Calculated properties

Within r2SCAN+U, NbCoLiO4 (space group Imma) is found to have a density of 4.66 g/cm³ and an energy above competing phases of 72 meV/atom.